First-principles data

compound & system & functional & remark & result \\
\hline
amorphous Al₂O₃ with 7.2 OH/nm² & reaction O-[C3H9Si]* + MoO2(acac)2 → O-MoO(acac)2(O[C3H9Si])* (MoO2(acac)2 = bis(acetylacetonato)dioxomolybdenum) at a full inhibitor layer of (dimethylamino)trimethylsilane (bound by SiMe3(NMe2) + H* → SiC3H9* + C2H7N; 2.7 per nm²), less one molecule per cell,, 1.11 nm² supercell, gas pressure 10 Pa & transition-state theory on HSE06-D3(BJ)//r2SCAN+rVV10 & not checked against measurements; an unconfirmed saddle; crowded by its periodic images; one patch of a glass that a learned potential made; the slab has a lower form; with estimated vibrations & log10 of the net rate per site in s⁻¹ at 150 °C, for this reaction in the absence of competing ones -21.7; log10 of the net rate per site in s⁻¹ at 250 °C, for this reaction in the absence of competing ones -16.4; log10 of the net rate per site in s⁻¹ at 350 °C, for this reaction in the absence of competing ones -14.3 \\
Si(100)-(2×1), with one Cl on each dimer atom & reaction MoOCl4 → MoOCl4 (which only trades Cl with the surface, and is left with no bond to it), 1.18 nm² cell, gas at 10 Pa & transition-state theory on rev-vdW-DF2//r2SCAN+rVV10 & this method missed its lab check on sticking probabilities; a product has no bond to the surface, and might desorb; the product can fall back, so it assumes a further step that takes 1 s; the saddle covers only part of the step & log10 of the net rate per site in s⁻¹ at 150 °C, for this reaction in the absence of competing ones -10.4; log10 of the net rate per site in s⁻¹ at 250 °C, for this reaction in the absence of competing ones -10.8; log10 of the net rate per site in s⁻¹ at 350 °C, for this reaction in the absence of competing ones -11.1; log10 of the net rate per site in s⁻¹ at 450 °C, for this reaction in the absence of competing ones -11.2 \\
amorphous MoO₃ with 4.1 OH/nm² (model of the native oxide on Mo) & reaction Ru(EtCp)2 → C14H17Ru* + H* (by C-H scission; Ru(EtCp)2 = bis(ethylcyclopentadienyl)ruthenium) at a full inhibitor layer of aniline (bound by aniline + OH* → C6H6N* + H2O; 2.7 per nm²), less one molecule per cell,, 1.46 nm² supercell, gas pressure 10 Pa & transition-state theory on rev-vdW-DF2//r2SCAN+rVV10 & not checked against measurements; a structure isn't fully relaxed; from a constrained structure, not a true saddle; its electronic state is in doubt; one patch of a glass that a learned potential made; the product can fall back, so it assumes a further step that takes 1 s; with estimated vibrations & log10 of the net rate per site in s⁻¹ at 150 °C, for this reaction in the absence of competing ones -13.2; log10 of the net rate per site in s⁻¹ at 250 °C, for this reaction in the absence of competing ones -13.3; log10 of the net rate per site in s⁻¹ at 350 °C, for this reaction in the absence of competing ones -13.4 \\
bare (110) face of molybdenum & reaction [C4H9O3P]H* + MoF6 → [C4H9O3P]MoF5* + HF at a full inhibitor layer of butylphosphonic acid (bound by BuPO3H2 → PC4H10O3* + ½ H2; 5.9 per nm²), 1.54 nm² supercell, gas pressure 10 Pa & transition-state theory on r2SCAN+rVV10 & not checked against measurements; each molecule is taken to wait as the bound ion; from a constrained structure, not a true saddle; its electronic state is in doubt; the adsorbed precursor is ionized, so this holds only at about one per cell; the final products' energy is unknown; with estimated vibrations & log10 of the net rate per site in s⁻¹ at 250 °C, for this reaction in the absence of competing ones -29.0; log10 of the net rate per site in s⁻¹ at 400 °C, for this reaction in the absence of competing ones -20.7; log10 of the net rate per site in s⁻¹ at 550 °C, for this reaction in the absence of competing ones -16.7 \\
amorphous HfO2 with 6.7 OH per nm² & reaction O-H* + HfCl4 → O-HfCl3* + HCl at a full inhibitor layer of octylphosphonic acid (bound by OctPO3H2 + OH* → PC8H17O3* + H* + H2O; 5.0 per nm²), 1.19 nm² cell, gas at 10 Pa & transition-state theory on optB88-vdW//r2SCAN+rVV10 & not checked against measurements; a surface atom is drawn up, over an unknown barrier; from a constrained structure, not a true saddle; one patch of a glass that a learned potential made; the final products' energy is unknown; the reference layer relaxed to a lower form; with estimated vibrations & log10 of the net rate per site in s⁻¹ at 150 °C, for this reaction in the absence of competing ones -61.6; log10 of the net rate per site in s⁻¹ at 250 °C, for this reaction in the absence of competing ones -50.1; log10 of the net rate per site in s⁻¹ at 350 °C, for this reaction in the absence of competing ones -42.2 \\
amorphous SiO₂ with 4.1 OH/nm² & reaction [C6H5O]* + MoO2Cl2 → Cl* + [C6H5O]MoO2Cl at a full inhibitor layer of phenol (bound by phenol + OH* → C6H5O* + H2O; 4.1 per nm²), less one molecule per cell,, 1.45 nm² supercell, gas pressure 10 Pa & transition-state theory on r2SCAN+rVV10 & not checked against measurements; one patch of a glass that a learned potential made; the slab has a lower form; with estimated vibrations & log10 of the net rate per site in s⁻¹ at 250 °C, for this reaction in the absence of competing ones -13.0; log10 of the net rate per site in s⁻¹ at 400 °C, for this reaction in the absence of competing ones -10.3; log10 of the net rate per site in s⁻¹ at 550 °C, for this reaction in the absence of competing ones -8.5 \\
bare (110) face of tungsten & reaction HfCpCl3 → C5H4Cl3Hf* + H* (by C-H scission; HfCpCl3 = trichloro(cyclopentadienyl)hafnium) at a full inhibitor layer of aniline (bound by aniline → C6H6N* + ½ H2; 2.7 per nm²), 1.48 nm² supercell, gas pressure 10 Pa & transition-state theory on rev-vdW-DF2//r2SCAN+rVV10 & not checked against measurements; assumes that the H is carried off; with estimated vibrations & log10 of the net rate per site in s⁻¹ at 150 °C, for this reaction in the absence of competing ones -11.6; log10 of the net rate per site in s⁻¹ at 250 °C, for this reaction in the absence of competing ones -9.8; log10 of the net rate per site in s⁻¹ at 350 °C, for this reaction in the absence of competing ones -8.4 \\
clean (100) surface of TiN & reaction CCTBA → Co2(CO)6* + C6H10* (CCTBA = dicobalt hexacarbonyl tert-butylacetylene) at a full inhibitor layer of butanethiol (bound by BuSH → C4H9S* + ½ H2; 5.6 per nm²), less one molecule per cell,, 1.78 nm² supercell, gas pressure 10 Pa & transition-state theory on optB88-vdW//r2SCAN+rVV10 & not checked against measurements; a surface atom is drawn up, over an unknown barrier; from a constrained structure, not a true saddle; its electronic state is in doubt; the final products' energy is unknown; the inhibitors move aside, over an unknown barrier; the reference layer relaxed to a lower form; with estimated vibrations & log10 of the net rate per site in s⁻¹ at 150 °C, for this reaction in the absence of competing ones -73.3; log10 of the net rate per site in s⁻¹ at 250 °C, for this reaction in the absence of competing ones -59.7; log10 of the net rate per site in s⁻¹ at 350 °C, for this reaction in the absence of competing ones -50.5 \\